When neutral antisite Pd on the Mg sublattice in Mg₂HfPd₉ (P4/mmm) (48-atom host supercell, chemical potentials taken from the elemental phases) is calculated with HSE06 (remark: doubtful: it includes the strain energy of another functional's geometry), the energy of formation is 1.84 eV.
When a neutral La vacancy in La₄Sn₃ (I4̄3d) (28-atom cell, Sn-rich growth conditions) is calculated with r2SCAN+SOC (remark: doubtful: it includes the strain energy of another functional's geometry), the energy of formation is 1.72 eV.
When a neutral O vacancy (next to 1 Cu and 3 Ga) in Cu₂InGaO₄ (P3̄m1) (32-atom host supercell, chemical potentials taken from the elemental phases) is calculated with r2SCAN, the energy of formation is 4.86 eV.
We ran MACE-MPA-0 (machine-learned potential) on a neutral Sr vacancy in SrTcO₃ (Imma) (30-atom host supercell, chemical potentials taken from the elemental phases) and found that its energy of formation is 4.28 eV.
When a neutral Si vacancy in Nb₄AuSiC₂ (P6̄m2) (32-atom host supercell, chemical potentials taken from the elemental phases) is calculated with PET-MAD-S 1.6 (machine-learned potential), the energy of formation is 1.65 eV.
We ran LDA on neutral antisite Cu on the Zn sublattice in Mg₃Cu₂Zn₂P₄ (P3̄m1) (33-atom host supercell, chemical potentials taken from the elemental phases) (remark: doubtful: it includes the strain energy of another functional's geometry) and found that its energy of formation is 0.03 eV.
When a neutral Pt vacancy in La2RhPtZn4 (Amm2) (32-atom cell, from the pure elements) is calculated with HSE06 (remark: doubtful: it includes the strain energy of another functional's geometry), the energy of formation is 2.19 eV.
We ran MACE-MPA-0 (machine-learned potential) on a neutral Ta vacancy in ZrTa2Al4 (I4/mmm) (28-atom cell, from the pure elements) and found that its energy of formation is 1.89 eV.
We ran HSE06 on a neutral Ti vacancy (8-fold site) in Ti₅Rh₃ (P6₃/mcm) (32-atom cell, Ti-rich growth conditions) (remark: doubtful: it includes the strain energy of another functional's geometry) and found that its energy of formation is 0.86 eV.
We ran r2SCAN on a neutral Au vacancy in Ca₄AuZn (P4/mmm) (24-atom host supercell, chemical potentials taken from the elemental phases) and found that its energy of formation is 1.93 eV.
We ran SevenNet-0 (machine-learned potential) on a neutral Sc vacancy in C15 ScIr₂ (24-atom cell, Ir-rich growth conditions) and found that its energy of formation is 1.80 eV.
We ran PBEsol on a neutral O interstitial defect in NaCuS (P6₃/mmc) (24-atom host supercell, chemical potentials taken from the elemental phases) and found that its energy of formation is -0.52 eV.